DFT results

Task: estimate the r2SCAN result for hexagonal hafnium (P63/mmc) (under uniaxial tension along [2-1-10], all other stress components relaxed).
Answer: min. phonon freq. (6.2% tensile strain, small-supercell q-points, excl. Γ acoustic modes, imaginary if < 0) 0.93 THz

Q: What does r²SCAN molecular dynamics give for the recoil ejection of O from the surface of Si3N4(10-10) (β), bare then modified, 2 N ⟶ 3 O at 0.8 nm⁻² (O recoil perpendicular to and away from the surface, outermost site, 2 O–Si surface bonds, cell area 1.32 nm², 0 K) (remark: not checked against measurements)?
A: The residual outward Ek of escaped O (est., E_recoil = 9.445 eV) is 0.07 eV, the residual outward Ek of escaped O (est., E_recoil = 9.964 eV) is 0.60 eV and the residual outward Ek of escaped O (est., E_recoil = 12.03 eV) is 2.73 eV.

Task: estimate the ωB97M-V//ωB97X-D3(BJ) result for the dissociative electron attachment channel of gaseous Nb(iPr)F4 that releases the isopropyl anion and leaves neutral NbF4 (remark: not checked against measurements).
Answer: thermochemical reaction threshold ΔE(0 K) 2.35 eV

Task: estimate the PBEsol result for the band of the Si-O stretch of OH bonded to Si and Zr (one mode per cell) at the reacting site before the step Zr-O-H* + HfCl4 → Zr-O-HfCl3* + HCl (earlier: ZrCl4 binds at O-H and loses Cl as HCl, then H2O replaces the grafted group's Cl with OH, releasing HCl (three times)) on α-cristobalite SiO2(101) surface with 4.9 single silanol groups per nm² (1.6 nm² per periodic cell) (remark: such values missed their lab check in r2SCAN+rVV10).
Answer: ω_harm 831 cm⁻¹

Q: What does rev-vdW-DF2 give for solid In2(C4H7O3)2(Me)4 (C4H7O3 has SMILES COC(=O)C(C)[O-]) (molecular crystal, space group P1, 1 formula unit per primitive cell) (remark: this method missed its lab check on differences between like compounds; melting and decomposition are ignored; this method overstates metal-organics' vapor pressures, on average over tenfold; a very soft mode may overstate the entropy and pressure; this functional's sublimation energies depend on the pseudopotentials)?
A: The vapour pressure at 25 °C expressed as log₁₀(p/Pa) is -0.5, the vapour pressure at 75 °C expressed as log₁₀(p/Pa) is 2.4, the vapour pressure at 125 °C expressed as log₁₀(p/Pa) is 4.6 and the T_sub at a vapor pressure of 1 Torr is 342 K.

Task: estimate the r²SCAN+rVV10//rev-vdW-DF2 result for H atom transfer from adsorbed CH3N(CH3)CH2CHNCH2 to the Al-terminated NiAl(100) surface, leaving CH3N(CH3)CH2CHNCH* (remark: the same calculation in rev-vdW-DF2 missed its lab check).
Answer: activation energy (Ea) relative to the adsorbed reactant state 0.35 eV

Q: What does r²SCAN+rVV10 give for sphalerite-type AlN with 4.17% Zn occupancy of the cation sites and 4.17% O occupancy of the anion sites (zero stress, one Al46Zn2N46O2 special quasirandom structure (SQS)) (remark: not checked against measurements)?
A: The cell parameter a is 4.372 Å.

Task: estimate the r2SCAN result for cleavage on the (001) plane of RuO2 (P42/mnm) (rutile-type structure, cut between atomic planes 1.55 Å apart, with Ru and O outermost on both sides) (remark: alternating moments, which are left out, would lower it).
Answer: decohesion stress at 1.05 Å opening without atomic relaxation 24.4 GPa, decohesion stress at 1.4 Å opening without atomic relaxation 13.9 GPa, decohesion stress at 1.9 Å opening without atomic relaxation 6.12 GPa, decohesion stress at 2.6 Å opening without atomic relaxation 2.01 GPa and decohesion stress at 3.6 Å opening without atomic relaxation 0.47 GPa

Task: estimate the optB88-vdW//rev-vdW-DF2 result for N2H4* dissociation to NH2NH* + H* at the (100) surface of iridium (remark: not checked against measurements).
Answer: reaction energy relative to isolated adsorbed species, without coadsorbate interactions -0.36 eV

Q: What does r2SCAN give for Mn at the Σ5 twist boundary on the (001) plane of bcc Mo (number of solute atoms per unit GB area = 1.01 nm⁻²) (remark: this method missed its lab check)?
A: The minimum segregation energy over all sites, relative to the most stable bulk Mo site (negative if bound) is -0.45 eV.

Q: What does optB88-vdW//rev-vdW-DF2 give for SiH2Cl on Si-terminated NbSi2(10-12) with 16.3 F atoms per nm² preadsorbed (slab cell with a surface area of 1.53 nm²) (remark: the same calculation in rev-vdW-DF2 missed its lab check on clean surfaces; the surface itself rearranges; the layer rearranges into a higher form than its reference, and a lower one may exist; the layer has a lower arrangement that the search missed; may include a further rebuilding of the surface)?
A: The formation energy referenced to gas-phase SiH4, HCl and H2 is -0.30 eV and the adsorption energy difference from the bare surface (positive if weaker) is 1.30 eV.

Q: What does ωB97M-V/SMD//B3LYP-D4 give for H2PO4⁻-mediated cleavage of the Si-O bond of Si(OH)3-OH in water (associative attack at 1 molar etchant, with 3 more water molecules included explicitly) (remark: this method missed its lab check; the change with temperature is unreliable)?
A: The lg(k/s⁻¹) per bond from Eyring theory at 160 °C and c(etchant) = 1 mol/L is 2.5.

Q: What does r²SCAN on r²SCAN+rVV10 geometries give for a slab model of the tetragonal ZrO2 (001) surface (P42/nmc, free-standing, 6 cation layers) (orientation given for a 3.6 × 3.6 × 5.2 Å bulk cell, each surface with 2 NH in place of 2 O per 26 Å²) (remark: not checked against measurements; the bare film is only metastable)?
A: The energy per O-to-NH exchange on the clean film by reaction with NH3 and loss of H2O (products minus reactants) is 1.191 eV.

Task: estimate the ωB97M-V//ωB97X-D3(BJ) result for gaseous GaMe2(hmds) (name: (bis(trimethylsilyl)amido)dimethylgallium).
Answer: ΔE_relax (cation, neutral geometry → cation geometry) -0.63 eV

Q: What does B3LYP-D4/C-PCM give for the second transition state in the aqueous cleavage of the Si-O bond of Si(CH2CH2CF3)(CH3)2-OSiH3 (a cluster model of a silylated oxide or low-k film) by acid hydrolysis with H3O⁺ (3 further explicit waters, etchant at 1 mol/L, associative path; at this point: Si-O breaks)?
A: The internuclear distance of the scissile Si–O bond to the leaving group is 2.340 Å and the abs(ν_imag) is 54 cm⁻¹.

Task: estimate the PBEsol result for a 6-atom Re cluster on bare θ-TaN(0001), ending in Ta (lowest form found, unreacted with the surface) (remark: the same calculation in r2SCAN+rVV10 missed its lab check; a larger cell may hold a lower, longer shape).
Answer: Eb/n relative to isolated adatoms (positive = attractive) 0.28 eV, adatom detachment energy (one atom, final state an isolated adatom) 0.45 eV, per-atom energy with the bulk metal as zero 0.88 eV, mean adsorption energy per atom relative to free atoms (positive = exothermic) 7.90 eV, fragmentation energy into adsorbed clusters of 4 and 2 atoms 0.77 eV and fragmentation energy into adsorbed clusters of 3 and 3 atoms 1.19 eV

Q: What does HSE06 give for an O vacancy with added H near the interface of SiO2 on the polar faces of 4H-SiC (model 3) (0.8 Å into the amorphous SiO2 from interface 1, the Si face (0001) of 4H-SiC against SiO2) (remark: one site in one model; not checked against measurements)?
A: The ΔE_pass (molecular H2 reference, EF at 4H-SiC midgap, negative if exothermic) is 0.66 eV.

Task: estimate the HSE06 result for As on O's site in wurtzite ZnO (P63mc) (net spin 1 μB at charge +2 and 2 μB at charge +1, in a metastable form at charge +2) (remark: one charge is never the lowest (negative U); a lower electronic state was found).
Answer: mass-weighted displacement ΔQ between charge states +2 and +1 2.83 amu^½ Å and maximum displacement of any atom between the q = +2 and q = +1 geometries 0.18 Å

Task: estimate the optB88-vdW//rev-vdW-DF2 result for H2O* → OH* + H* on Ru(0001) with 3.1 nm⁻² of preadsorbed N,N'-dimethylacetamidinate (1.59 nm² cell, Me-amd: N,N'-dimethylacetamidinate) (remark: the same calculation in rev-vdW-DF2 missed its lab check on clean surfaces' barriers; any barrier to entering the layer is left out).
Answer: Ea,app (from the gas-phase reactant) -0.02 eV

Task: estimate the HISS result for amorphous indium zinc oxide (1:1 In:Zn) with one O replaced by F (at the oxygen position bound to zinc at 1.97, 1.98 and 2.02 Å and to indium at 2.21 Å before defect formation) (remark: a learned potential made the glass; not checked against measurements; one site in one model).
Answer: Fermi level, counted upwards from the conduction band minimum, at which the ion takes two electrons and parts into a neutral O vacancy and a distant ion (charge +1) 1.00 eV

Task: estimate the r²SCAN ΔSCF on r²SCAN+rVV10 geometries result for a C atom (bonded to O and Co, and to Cu of the surface; one of 2 alike) of intact adsorbed Co(CO)3(NO) on Cu(111) (clean surface) (adsorbed at a surface density of 1.14 × 10¹⁴ per cm²) (remark: not checked against measurements).
Answer: C 1s CLS with the bare substrate's work function added, vs. gaseous Co(CO)3(NO) (C site bonded to O and Co) -2.91 eV, initial-state part of the C 1s shift (relative to C bonded to O and Co in gaseous Co(CO)3(NO), after adding the adsorbate-free surface's work function) -0.03 eV and final-state (screening) part of the C 1s shift (relative to C bonded to O and Co in gaseous Co(CO)3(NO), after adding the adsorbate-free surface's work function) -2.88 eV

Task: estimate the optB88-vdW//rev-vdW-DF2 result for atomic N adsorbed on Sc/Si-terminated ScSi(010) (axes c < a < b) (remark: the same calculation in rev-vdW-DF2 missed its lab check; a site beneath the surface is lower).
Answer: formation energy relative to NH3(g) and H2(g) -0.23 eV

Q: What does r²SCAN+rVV10 give for atomic N adsorbed on bare zinc-blende ZnS(110) (coverage 0.82 per nm²) (remark: a bond of the surface opens)?
A: The Q_Bader(adsorbate), net is -1.30 e, the adsorbate-induced shift of the vacuum level is -0.01 eV and the absolute Hirshfeld spin moment of the adsorbate is 0.48 Bohr magnetons.

Task: estimate the r²SCAN with HSE06 band edges result for Si on Al's site in InAl3As4 (P-43m) (an ordered alloy) (remark: this method missed its lab check on levels).
Answer: zero-phonon energy for hole capture at a centre of charge -1 1.97 eV, Franck–Condon shift for hole capture at charge -1 1.16 eV, average phonon energy for hole capture in charge state -1 18 meV, Huang–Rhys factor S (lower bound, hole capture, q = -1) 63.7, classical barrier height Eb for nonradiative h⁺ capture at q = -1 0.14 eV and 300 K emission peak width (FWHM) for capture of a VBM hole by the -1 charge state 0.59 eV